Computed values

TiN(111), with a full layer of O in the places of the next N, and H on one O in three versus amorphous HfO2 with 6.7 OH per nm², initial uptake of tetrakis(dimethylamido)hafnium after the inhibitor bis(dimethylamino)dimethylsilane (100 Pa; a full layer wherever it stays), precursor at 10 Pa
functional: transition-state theory on optB88-vdW//r²SCAN+rVV10 (no better than guessing on published processes)
remark: r2SCAN+rVV10 missed its lab check on sticking probabilities; first steps on ideal surfaces, not a film's selectivity; one patch of a glass that a learned potential made; the limits are for a further step that takes 1 s or no time; this approach missed its lab check on selectivity; uptake on HfO2 is rough; uptake on oxidised TiN is rough
lower-bound estimate of the decadic logarithm of the uptake-rate ratio of oxidised TiN to HfO₂ at 150 °C: 7.1
lower-bound estimate of the decadic logarithm of the uptake-rate ratio of oxidised TiN to HfO₂ at 250 °C: 7.9
lower-bound estimate of the decadic logarithm of the uptake-rate ratio of oxidised TiN to HfO₂ at 350 °C: 8.4
upper bound on log10(rox-TiN/r_HfO₂) at 150 °C: 14.0
upper bound on log10(rox-TiN/r_HfO₂) at 250 °C: 13.6
upper bound on log10(rox-TiN/r_HfO₂) at 350 °C: 13.3